Computed values

Cr<sub>3</sub>WCu<sub>4</sub>Al<sub>4</sub> (#107) | DFT-r2SCAN | density of electronic states g(E) within roughly 0.4 eV on either side of the Fermi level 0.408 states/eV per atom | highest Gamma-point phonon wavenumber of the calculated cell 353.3 cm⁻¹ | enthalpy of mixing ΔH<sub>mix</sub> from the P4/nmm end members CrCuAl and WCuAl 10.22 meV/atom
AgCuGa (#187) | RPA@r2SCAN | enthalpy of formation -0.02 eV per atom
Pt2P3N (P21), -1.5% uniaxial strain along [010] | DFT-PBEsol (remark: without LO-TO splitting) | maximum zone-center phonon frequency (no LO-TO splitting) 694 cm⁻¹
VMoN<sub>2</sub> (#38) | optB86b-vdW (remark: doubtful: it includes the strain energy of another functional's geometry) | enthalpy of formation -1.00 eV per atom
CsRb<sub>3</sub>I<sub>8</sub> (#8) | DFT-PBEsol | lowest zone-center optical phonon frequency (negative if imaginary) 14.88 cm⁻¹
CoNiZnSn (I-4m2), on the lattice of CoNiZnGe | DFT-r2SCAN | net spin moment 0.00 μB per atom
Sn<sub>3</sub>C (#186) | HISS | density of electronic states g(E) within roughly 0.2 eV on either side of the Fermi level 0.345 states/eV per atom
Ac<sub>4</sub>AsPH<sub>4</sub>Br<sub>2</sub> (#12) | DFT-PBEsol (remark: doubtful) | average high-frequency dielectric constant 8.024 | isotropically averaged refractive index n(λ → ∞) 2.833
In<sub>4</sub>P<sub>3</sub>Bi (#38) | SOGGA | volume 27.9 Å3/atom
Ca2Si3O8 (C2/m), on the lattice of Ca2Ge3O8 | HSE06+BSE | index of refraction n at a wavelength of 589 nm accounting for electron-hole attraction 1.844
Sr2ScLaIr (P4/mmm) | DFT-PBEsol | volume 36.5 Å3/atom
BaB<sub>2</sub>PbO<sub>6</sub> (#148) | DFT-r2SCAN | volume 13.7 Å3/atom